LDA predicts that ZnCd$_{2}$Sb$_{2}$ in P3m1, trigonal has a density of states within about 0.2 eV of the Fermi level of 0.305 states/eV per atom.
r²SCAN gives B$_{3}$N$_{2}$As in P3m1, trigonal a density of states within about 0.2 eV of the Fermi level of 0.074 states/eV per atom.
v2-sregTM predicts that Ga$_{3}$PdCa$_{3}$Ge$_{2}$ in P$\bar{6}$2m, hexagonal (+3% (0001) biaxial strain, out-of-plane dimension fixed) has a density of states within about 0.2 eV of the Fermi level of 0.323 states/eV per atom.
HSE06 gives Y2PbC in P63/mmc a density of states within about 0.2 eV of the Fermi level of 0.352 states/eV per atom, a shear modulus (Hill average) of 52.09 GPa, a Young's modulus (Hill average) of 128.3 GPa, an elastic constant C11 of 160.1 GPa, an elastic constant C12 of 47.12 GPa and an elastic constant C13 of 37.56 GPa.
HSE06 gives SnInNi$_{3}$S$_{2}$ in R$\bar{3}$m, rhombohedral (+1.5% (0001) biaxial strain, out-of-plane dimension fixed) a density of states within about 0.2 eV of the Fermi level of 0.309 states/eV per atom, an energy relative to the unstrained cell of 3.848 meV/atom and a mean in-plane stress, positive in tension of 2.492 GPa.
PBEsol predicts that B2 plutonium monosulfide has a density of states within about 0.2 eV of the Fermi level of 1.875 states/eV per atom, a mean Fermi velocity of 1.064 10⁵ m/s, a spin polarisation near the Fermi level of 89.91 %, a shear modulus (Hill average) of 49.77 GPa, a Young's modulus (Hill average) of 126.8 GPa and an elastic constant C11 of 163.6 GPa.
LDA+U gives the Dy-Ag-Cu compound DyAgCu4 in F-43m (remark: doubtful: the run may have ended in a false, metastable or unconverged electronic or spin state) a density of states within about 0.2 eV of the Fermi level of 1.150 states/eV per atom, a spin polarisation near the Fermi level of -47.15 % and a largest spin moment on one atom of 4.421 μB.
PBEsol predicts that TaMo6 in R-3m has a density of states within about 0.2 eV of the Fermi level of 0.504 states/eV per atom and an energy relative to the I4/mmm structure of 2.07 meV/atom.
r²SCAN+rVV10 gives TaVN in P4/nmm a density of states within about 0.2 eV of the Fermi level of 0.459 states/eV per atom.
r²SCAN predicts that Zn2GeVP4 in I-4 has a density of states within about 0.2 eV of the Fermi level of 0.163 states/eV per atom, a spin polarisation near the Fermi level of 100 % and a largest spin moment on one atom of 1.101 μB.
LDA gives PdPtGe$_{2}$Si$_{2}$ in R$\bar{3}$m, rhombohedral a density of states within about 0.2 eV of the Fermi level of 0.367 states/eV per atom.
r²SCAN gives Fe$_{6}$Mn in C2/m, monoclinic (+2% uniaxial deformation along [010]) (remark: not the ground state; doubtful: it relaxed to a cell whose proportions differ from the given one's by over 8%) a density of states within about 0.2 eV of the Fermi level of 0.805 states/eV per atom, a spin polarisation near the Fermi level of -65.50 %, a largest spin moment on one atom of 3.530 μB, an energy relative to the unstrained cell of 3.105 meV/atom and a uniaxial stress, positive in tension of 3.442 GPa.